Calculated properties

compound & case & theory & centre-to-ligand Sb–C distance [Å] & Sb–N interatomic distance [Å] & angle C-Sb-C [°] & smallest carbon–antimony–nitrogen angle [°] & largest carbon–antimony–nitrogen bond angle [°] \\
\hline
gaseous SbMe2(NEtMe)⁺ & doublet, cation of: (ethylmethylamido)dimethylantimony & ωB97X-D3(BJ) & 2.120 & 2.111 & 97 & 94 & 95 \\